First-principles data

r2SCAN+D4 predicts that monoclinic F4 K2 O1 S1 Te1 (Cm) (on the lattice of Rb2TeSOF4) has a mean electronic dielectric constant ε∞ of 2.381 and a direction-averaged n(0) of 1.543.
HSE06 hybrid DFT gives L10 PdZn (P4/mmm) a near-Fermi-level density of states (DOS, window half-width ≈ 0.4 eV) of 0.257 states/eV per atom.
DFT-LDA predicts that monoclinic NbS2 (niobium disulfide) (C2/m) has a near-Fermi-level density of states (DOS, window half-width ≈ 0.4 eV) of 0.532 states/eV per atom and a maximum phonon frequency at Γ (simulation cell) of 410.5 1/cm.
HSE06 hybrid DFT predicts that Cd6Se2TeS3 (P1) has a calculated energy gap of 1.65 eV.
r2SCAN+D3(BJ) predicts that Sn5SiAs6 (Cm) has a ρ of 5.474 g/cm3, a mean NN distance of 2.575 Å, a cell parameter a of 16.42 Å, a lattice constant b of 3.991 Å, a unit-cell edge length c of 10.04 Å and a cell angle beta (conventional cell) of 99.17 degrees.
r2SCAN meta-GGA gives In3GaAlAs5 (R3m) a calculated energy gap of 0.30 eV.
vdW-DF2 gives trigonal Al2 O6 Sn1 Zn1 (P-3m1) a wavenumber of the lowest-lying optical phonon at the Brillouin zone centre (negative if imaginary) of 50.67 1/cm.
PET-MAD-S 1.6 (machine-learned potential) gives InGa2NAs2 (Imm2) a V/N of 20.1 Å³ per atom.
DFT (PBEsol) gives rhombohedral Be1 Hg1 Mg2 S4 (R3m) an elastic-constant Debye temperature TD of 265.8 K.
HSE06 hybrid DFT predicts that tetragonal N2 O1 Zr2 (I4/mmm) has a calculated min. direct gap of 3.066 eV, a Hill shear modulus of 43.16 GPa, a polycrystalline Young's modulus (Hill) of 118.9 GPa, a C11 of 199.6 GPa, a C12 of 134.6 GPa and a C13 of 128.6 GPa.
PET-OMat-S (machine-learned potential) gives rhombohedral ordered PbS0.8Te0.2 (R-3m) (+1% biaxial strain in the (11-20) plane) an elastic strain energy of 1.536 meV/atom and an average in-plane stress (σxx + σyy)/2 (tensile > 0) of 0.835 GPa.
r2SCAN meta-GGA predicts that Fe2Ni3Cu (P4/mmm) has a magnetic moment of 1.26 μB/atom.
evGW@r2SCAN gives orthorhombic ordered Sn0.5Si0.5O2 (Cmmm) (at 10 GPa) a calculated energy gap of 5.97 eV.
PBEsol+DMFT gives orthorhombic Co1 Hf1 In1 Ir1 (Imm2) a calculated energy gap of 0.00 eV.
rVV10 gives rhombohedral Nb1 S6 V2 (R-3) an E_f of -1.03 eV atom⁻¹.
HSE06 hybrid DFT predicts that cubic Al4 La1 Nb1 (F-43m) (remark: without LO-TO splitting) has a highest optical phonon frequency at Γ of 420 1/cm.